Computed values

AM05 run on Ca3GaN (space group Pm-3m) finished: mean density of states in a window of roughly ±0.2 eV centred on EF = 0.724 states/eV per atom
r2SCAN run on orthorhombic PtSi (space group Pnma), +1% uniaxial strain along [001] finished: maximum first-shell Si–neighbour separation r_max = 2.858 Å, mean transverse normal strain = -0.331 %
HSEsol run on wurtzite zinc selenide finished: calculated bandgap energy = 2.3 eV; vs lab value: band gap = 2.83 eV (wurtzite, 300 K)
PET-OMat-S (machine-learned potential) run on Pt₄HfYSi₂ (space group P6̄m2, no. 187) finished: E_f = -1.0 eV per atom